DFT results

zinc-blende ZnS [F-43m, #216], Al diffusing interstitially, path: the lowest for long-range travel, charge +1
functional: r²SCAN
remark: a rival form or path lies close; not checked against measurements
migration volume (positive if pressure raises the barrier): 5.7 Å3
rate of change of the diffusion barrier with equibiaxial tensile strain in the (001) plane, lowest value over orientations: -25 meV/%
biaxial strain sensitivity of the activation energy for migration, (001) plane, tension positive, signed maximum over orientations: -18 meV/%
lower limit over orientations of the slope of hopping barrier versus tensile strain, uniaxial loading along [110]: -60 meV/%
largest (most positive) strain coefficient of the migration energy among orientations, under uniaxial tension along [110]: 42 meV/%

cubic Y2O3, diffusion of the In_Y-V_Y complex, path: the lowest for long-range travel, charge -3
functional: r²SCAN
remark: a rival form or path lies close; not checked against measurements
migration volume (positive if pressure raises the barrier): -0.3 Å3
rate of change of the diffusion barrier with equibiaxial tensile strain in the (001) plane, lowest value over orientations: -117 meV/%
biaxial strain sensitivity of the activation energy for migration, (001) plane, tension positive, signed maximum over orientations: 134 meV/%
lower limit over orientations of the slope of hopping barrier versus tensile strain, uniaxial loading along [110]: -121 meV/%
largest (most positive) strain coefficient of the migration energy among orientations, under uniaxial tension along [110]: 86 meV/%

Ag, diffusion of the Mo_Ag-V_Ag complex, path: the lowest for long-range travel
functional: r²SCAN
remark: a rival form or path lies close; the same calculation in PBEsol missed its lab check
migration volume (positive if pressure raises the barrier): 2.9 Å3
rate of change of the diffusion barrier with equibiaxial tensile strain in the (111) plane, lowest value over orientations: -42 meV/%
biaxial strain sensitivity of the activation energy for migration, (111) plane, tension positive, signed maximum over orientations: 1 meV/%
lower limit over orientations of the slope of hopping barrier versus tensile strain, uniaxial loading along [100]: -56 meV/%
largest (most positive) strain coefficient of the migration energy among orientations, under uniaxial tension along [100]: 24 meV/%

α-quartz GeO2 [P3121], F migration by the interstitial mechanism, path: the lowest for long-range travel along one line, charge +1
functional: r²SCAN
remark: a rival form or path lies close; not checked against measurements
migration volume (positive if pressure raises the barrier): 3.5 Å3
∂Em/∂ε_biax in the (001) plane, tensile strain positive: 3 meV/%
lower limit over orientations of the slope of hopping barrier versus tensile strain, uniaxial loading along [100]: -13 meV/%
largest (most positive) strain coefficient of the migration energy among orientations, under uniaxial tension along [100]: 28 meV/%

θ-Al2O3 [C2/m, #12], diffusion of the Cl_O-V_O complex, path: the lowest for long-range travel along one line, charge +1
functional: r²SCAN
remark: a rival form or path lies close; a doubtful electronic state; not checked against measurements
migration volume (positive if pressure raises the barrier): 2.0 Å3
∂Em/∂ε_biax in the (001) plane, tensile strain positive: -7 meV/%
strain derivative of the migration barrier for uniaxial stress along [100] (tensile strain positive): 129 meV/%

3C-SiC [F-43m, #216], diffusion of the Ge_Si-V_Si complex, path: the lowest for long-range travel, charge -1
functional: GGA-PBEsol
remark: a change of spin could lower the barrier; a rival form or path lies close; not checked against measurements
migration volume (positive if pressure raises the barrier): -0.4 Å3
rate of change of the diffusion barrier with equibiaxial tensile strain in the (001) plane, lowest value over orientations: -78 meV/%
biaxial strain sensitivity of the activation energy for migration, (001) plane, tension positive, signed maximum over orientations: 147 meV/%
lower limit over orientations of the slope of hopping barrier versus tensile strain, uniaxial loading along [110]: -41 meV/%
largest (most positive) strain coefficient of the migration energy among orientations, under uniaxial tension along [110]: 130 meV/%

ZnO, Pd diffusing interstitially, path: the lowest for long-range travel within one plane, charge +1
functional: r²SCAN
remark: a rival form or path lies close; not checked against measurements
migration volume (positive if pressure raises the barrier): 0.7 Å3

bromellite (BeO), Hf diffusing interstitially, path: the lowest for long-range travel within one plane, charge +4
functional: HSE
remark: a rival form or path lies close; not checked against measurements
migration volume (positive if pressure raises the barrier): 1.2 Å3
∂Em/∂ε_biax in the (001) plane, tensile strain positive: 204 meV/%
lower limit over orientations of the slope of hopping barrier versus tensile strain, uniaxial loading along [100]: -15 meV/%
largest (most positive) strain coefficient of the migration energy among orientations, under uniaxial tension along [100]: 144 meV/%

GaP, Ge diffusing interstitially, path: the lowest for long-range travel, charge +2
functional: r²SCAN
remark: a rival form or path lies close; not checked against measurements
migration volume (positive if pressure raises the barrier): 3.8 Å3
rate of change of the diffusion barrier with equibiaxial tensile strain in the (001) plane, lowest value over orientations: -32 meV/%
biaxial strain sensitivity of the activation energy for migration, (001) plane, tension positive, signed maximum over orientations: -8 meV/%
lower limit over orientations of the slope of hopping barrier versus tensile strain, uniaxial loading along [110]: -69 meV/%
largest (most positive) strain coefficient of the migration energy among orientations, under uniaxial tension along [110]: 37 meV/%

Au, diffusion of the Ta_Au-V_Au complex, path: the lowest for long-range travel
functional: r²SCAN
remark: the same calculation in PBEsol missed its lab check
migration volume (positive if pressure raises the barrier): 4.0 Å3
rate of change of the diffusion barrier with equibiaxial tensile strain in the (111) plane, lowest value over orientations: -36 meV/%
biaxial strain sensitivity of the activation energy for migration, (111) plane, tension positive, signed maximum over orientations: -6 meV/%
lower limit over orientations of the slope of hopping barrier versus tensile strain, uniaxial loading along [100]: -74 meV/%
largest (most positive) strain coefficient of the migration energy among orientations, under uniaxial tension along [100]: 33 meV/%

rhombohedral LaAlO3, Ge diffusing interstitially, path: the lowest for long-range travel, charge 0
functional: r²SCAN
remark: rough, as the host's stress is far from linear; depends on the cell's size; a rival form or path lies close; not checked against measurements
migration volume (positive if pressure raises the barrier): 13.9 Å3
∂Em/∂ε_biax in the (001) plane, tensile strain positive: -312 meV/%
lower limit over orientations of the slope of hopping barrier versus tensile strain, uniaxial loading along [100]: -180 meV/%
largest (most positive) strain coefficient of the migration energy among orientations, under uniaxial tension along [100]: 53 meV/%

hexagonal close-packed Ti, diffusion of the Ni_Ti-V_Ti complex, path: the lowest for long-range travel within one plane
functional: GGA-PBEsol
remark: a rival form or path lies close; this method missed its lab check
migration volume (positive if pressure raises the barrier): 2.8 Å3
∂Em/∂ε_biax in the (001) plane, tensile strain positive: -40 meV/%
lower limit over orientations of the slope of hopping barrier versus tensile strain, uniaxial loading along [100]: -27 meV/%
largest (most positive) strain coefficient of the migration energy among orientations, under uniaxial tension along [100]: 20 meV/%

cubic diamond (C), As diffusing interstitially, path: the lowest for long-range travel, charge -1
functional: DD-r2SCAN
remark: a change of spin could lower the barrier; a rival form or path lies close; the same calculation in r2SCAN missed its lab check
migration volume (positive if pressure raises the barrier): 2.0 Å3
rate of change of the diffusion barrier with equibiaxial tensile strain in the (001) plane, lowest value over orientations: -317 meV/%
biaxial strain sensitivity of the activation energy for migration, (001) plane, tension positive, signed maximum over orientations: 28 meV/%
lower limit over orientations of the slope of hopping barrier versus tensile strain, uniaxial loading along [110]: -494 meV/%
largest (most positive) strain coefficient of the migration energy among orientations, under uniaxial tension along [110]: 240 meV/%

GaAs, S diffusing interstitially, path: the lowest for long-range travel, charge 0
functional: GGA-PBEsol
remark: the same calculation in r2SCAN missed its lab check
migration volume (positive if pressure raises the barrier): 3.6 Å3
rate of change of the diffusion barrier with equibiaxial tensile strain in the (001) plane, lowest value over orientations: -39 meV/%
biaxial strain sensitivity of the activation energy for migration, (001) plane, tension positive, signed maximum over orientations: 27 meV/%
lower limit over orientations of the slope of hopping barrier versus tensile strain, uniaxial loading along [110]: -37 meV/%
largest (most positive) strain coefficient of the migration energy among orientations, under uniaxial tension along [110]: 64 meV/%

rutile SnO2, Br diffusing interstitially, path: the lowest for long-range travel along one line, charge +1
functional: r²SCAN
remark: a rival form or path lies close; not checked against measurements
migration volume (positive if pressure raises the barrier): -0.8 Å3
∂Em/∂ε_biax in the (001) plane, tensile strain positive: -94 meV/%
lower limit over orientations of the slope of hopping barrier versus tensile strain, uniaxial loading along [100]: -56 meV/%
largest (most positive) strain coefficient of the migration energy among orientations, under uniaxial tension along [100]: 18 meV/%

GaN, Fe diffusing interstitially, path: the lowest for long-range travel within one plane, charge +1
functional: GGA-PBEsol
remark: a rival form or path lies close; not checked against measurements
migration volume (positive if pressure raises the barrier): 2.2 Å3